Computed values

## YCuSTe (space group P21/c)
GGA-PBEsol results
hole mass (harmonic mean over directions): 0.421 m_e
shear modulus (Hill average): 34.95 GPa
Young's modulus (Hill average): 90.52 GPa
Poisson's ratio (Hill average): 0.295
longitudinal speed of sound in a polycrystal: 4.387 km/s

## Pt4Ag2Se3S3 (space group P3m1)
TPSS results
remark: doubtful: the gap is so narrow that the bands may be inverted
hole mass (harmonic mean over directions): 0.711 m_e

## Rb2Al2Se3S (space group P1)
TASK results
hole mass (harmonic mean over directions): 1.680 m_e
median energy of the optical transitions: 8.753 eV

## Y2Sb4O8BrCl (space group I4/mmm)
LDA results
hole mass (harmonic mean over directions): 0.625 m_e

## RbNbO3 (space group R3m)
mBJ results
remark: doubtful
hole mass (harmonic mean over directions): 2.268 m_e

## Al3GaGe2O10 (space group Pnn2)
GGA-PBEsol results
hole mass (harmonic mean over directions): 2.927 m_e
median energy of the optical transitions: 10.87 eV
energy of mixing from Ga2GeO5 and Al2GeO5 in the Pnnm structure: 1.533 meV/atom

## Mg5SeS3Te (space group Cm)
r²SCAN results
hole mass (harmonic mean over directions): 0.869 m_e
energy of mixing from Mg5Se4Te and Mg5S4Te in the I4/m structure: 4.263 meV/atom

## In5GaSe3S3 (space group Cm), nanosheet, 2-layer
optPBE-vdW results
remark: doubtful
hole mass (harmonic mean over directions): 3.060 m_e

## Na2Sc2Ti3SnO12 (space group R3)
r²SCAN results
remark: doubtful
hole mass (harmonic mean over directions): 4.257 m_e

## Zr2Pt3Se10 (space group C2/m)
r2SCAN+D3(BJ) results
hole mass (harmonic mean over directions): 1.017 m_e

## Ag2GaAlO4 (space group I-4)
HSE06 results
hole mass (harmonic mean over directions): 2.397 m_e

## LaYLu2O6 (space group Pmn21)
OFR2 results
hole mass (harmonic mean over directions): 1.192 m_e
median energy of the optical transitions: 8.363 eV

## W2Mo3S9Se (space group Cm), nanosheet, 2-layer
LDA results
hole mass (harmonic mean over directions): 1.000 m_e

## NaLiRaSnSe4 (space group I-4)
r²SCAN results
hole mass (harmonic mean over directions): 1.186 m_e
energy of mixing from Li2RaSnSe4 and Na2RaSnSe4 in the I-42m structure: -8.725 meV/atom

## C16N8H48BrCl3 (space group P1)
r²SCAN results
remark: doubtful
hole mass (harmonic mean over directions): 4.973 m_e

## Cd4HgSeTe4 (space group Cm)
r2SCAN+SOC results
hole mass (harmonic mean over directions): 0.115 m_e

## Cs2TeO2F4 (space group C2/m)
MS-PBEl results
remark: doubtful
hole mass (harmonic mean over directions): 4.725 m_e

## N2S3Cl2 (space group P21), nanosheet, 3-layer
LDA results
remark: doubtful
hole mass (harmonic mean over directions): 2.164 m_e

## Cs2OsO2Cl4 (space group I4/mmm)
r2SCAN+rVV10 results
hole mass (harmonic mean over directions): 2.393 m_e

## Pb3O4 (space group Pbam)
r²SCAN results
hole mass (harmonic mean over directions): 0.512 m_e
median energy of the optical transitions: 5.784 eV

## Zn6S5Te (space group C2)
GGA-PBEsol results
hole mass (harmonic mean over directions): 0.338 m_e
shear modulus (Hill average): 32.30 GPa
Young's modulus (Hill average): 84.34 GPa
Poisson's ratio (Hill average): 0.305
longitudinal speed of sound in a polycrystal: 5.011 km/s

## Ba4Se3Te (space group Pmmm)
r²SCAN results
hole mass (harmonic mean over directions): 0.520 m_e
shear modulus (Hill average): 21.41 GPa
Young's modulus (Hill average): 53.68 GPa
Poisson's ratio (Hill average): 0.254
longitudinal speed of sound in a polycrystal: 3.631 km/s
transverse speed of sound in a polycrystal: 2.086 km/s

## K2SCl6 (space group C2/m)
r2SCAN+D3(BJ) results
remark: doubtful
hole mass (harmonic mean over directions): 1.907 m_e

## Cu2TeCl6 (space group R-3)
rev-vdW-DF2 results
remark: doubtful
hole mass (harmonic mean over directions): 3.626 m_e